We ran r²SCAN+rVV10 on the neutral point defect V<sub>Pb</sub> in Pb<sub>6</sub>Y<sub>2</sub>HfSn<sub>2</sub>Te<sub>13</sub> (space group P-1, triclinic) and found that its vacancy-induced change in total magnetic moment is 0.00 μ_B. We ran DFT (r2SCAN) on the neutral point defect V<sub>S</sub> in KNa<sub>13</sub>Ra<sub>7</sub>Ba<sub>14</sub>Hg<sub>7</sub>As<sub>14</sub>S<sub>14</sub> (space group P3, trigonal) and found that its vacancy-induced change in total magnetic moment is 0.00 μ_B. When the neutral point defect V<sub>S</sub> in Ca<sub>2</sub>CdZnAs<sub>2</sub>S (space group R3m, rhombohedral) is calculated with r²SCAN+rVV10, the vacancy-induced change in total magnetic moment is 0.00 μ_B. We ran DFT (r2SCAN) on the neutral point defect V<sub>Ga</sub> in yttrium gallium iridium oxide Y<sub>3</sub>Ga<sub>3</sub>Ir<sub>2</sub>O<sub>12</sub> (space group Ia-3d, cubic) and found that its vacancy-induced change in total magnetic moment is 3 μ_B. We ran DFT (r2SCAN) on the neutral point defect V<sub>N</sub> in zirconium rhenium nitride Zr<sub>3</sub>Re<sub>10</sub>N<sub>20</sub> (space group Pnnm, orthorhombic) and found that its vacancy-induced change in total magnetic moment is 0.00 μ_B. When the neutral point defect V<sub>O</sub> in Ta<sub>2</sub>Te<sub>3</sub>O<sub>14</sub> (space group P2<sub>1</sub>/c, monoclinic) is calculated with DFT (r2SCAN), the vacancy-induced change in total magnetic moment is 0.00 μ_B. We ran DFT (r2SCAN) on the neutral point defect V<sub>Se</sub> in strontium bismuth selenide Sr<sub>4</sub>Bi<sub>2</sub>Se (space group I-42d, tetragonal) and found that its vacancy-induced change in total magnetic moment is 0.00 μ_B. When the neutral point defect V<sub>S</sub> in Ca<sub>4</sub>Sc<sub>7</sub>HfZr<sub>4</sub>AsS<sub>23</sub> (space group P1, triclinic) is calculated with r²SCAN+rVV10, the vacancy-induced change in total magnetic moment is 0.00 μ_B. We ran DFT (r2SCAN) on a neutral N vacancy in Zr13Ta3N16 (space group Pm-3m) and found that its vacancy-induced change in total magnetic moment is 0.00 μ_B. We ran DFT (r2SCAN) on a neutral O vacancy in KSr15Ir8Ta8O48 (space group R3) and found that its vacancy-induced change in total magnetic moment is 0.00 μ_B. When the neutral point defect V<sub>Mg</sub> in intermetallic KMgBi (space group P4/nmm, tetragonal) is calculated with DFT (r2SCAN), the vacancy-induced change in total magnetic moment is 0.00 μ_B. We ran DFT (r2SCAN) on the neutral point defect V<sub>N</sub> in Zr<sub>3</sub>BN (space group Cmcm, orthorhombic) and found that its vacancy-induced change in total magnetic moment is 0.00 μ_B. We ran DFT (r2SCAN) on the neutral point defect V<sub>Be</sub> in BeCN<sub>2</sub> (space group I-4m2, tetragonal) and found that its vacancy-induced change in total magnetic moment is 2 μ_B. We ran r²SCAN+rVV10 on the neutral point defect V<sub>Te</sub> in IrOsSbTeSeS (space group Pc, monoclinic) and found that its vacancy-induced change in total magnetic moment is 0.00 μ_B. We ran DFT (r2SCAN) on the neutral point defect V<sub>O</sub> in CaTh<sub>4</sub>(AsO<sub>4</sub>)<sub>6</sub> (space group P1, triclinic) and found that its vacancy-induced change in total magnetic moment is 0.00 μ_B. When a neutral S vacancy in NaBa3SrSiS4 (space group I-4) is calculated with DFT (r2SCAN), the vacancy-induced change in total magnetic moment is 0.80 μ_B. When the neutral point defect V<sub>Ir</sub> in intermetallic BaIr<sub>2</sub> (space group P4<sub>1</sub>32, cubic) is calculated with DFT (r2SCAN), the vacancy-induced change in total magnetic moment is 0.00 μ_B. We ran DFT (r2SCAN) on a neutral Sc vacancy in B2 ScCd (space group Pm-3m) and found that its vacancy-induced change in total magnetic moment is 0.00 μ_B. When the neutral point defect V<sub>Fe</sub> in intermetallic Fe<sub>3</sub>Ni<sub>4</sub>Al<sub>8</sub> (space group Pm-3m, cubic) is calculated with DFT (r2SCAN), the vacancy-induced change in total magnetic moment is -1.96 μ_B. We ran DFT (r2SCAN) on the neutral point defect V<sub>O</sub> in TiGe<sub>2</sub>O<sub>6</sub> (space group Pnnm, orthorhombic) (remark: unsure) and found that its vacancy-induced change in total magnetic moment is 0.00 μ_B. We ran DFT (r2SCAN) on a neutral Zr vacancy in Zr8Co7Bi8 (space group F-43m) and found that its vacancy-induced change in total magnetic moment is 0.00 μ_B. When the neutral point defect V<sub>N</sub> in chromium rhenium nitride CrRe<sub>3</sub>N<sub>2</sub> (space group Amm2, orthorhombic) is calculated with DFT (r2SCAN), the vacancy-induced change in total magnetic moment is 0.18 μ_B. When a neutral N vacancy in MnAl2GeN4 (space group Pmn21) is calculated with DFT (r2SCAN), the vacancy-induced change in total magnetic moment is 1 μ_B. When the neutral point defect V<sub>Bi</sub> in lead bismuth telluride PbBi<sub>2</sub>Te<sub>7</sub> (space group P-3m1, trigonal) is calculated with r²SCAN+rVV10, the vacancy-induced change in total magnetic moment is 0.00 μ_B.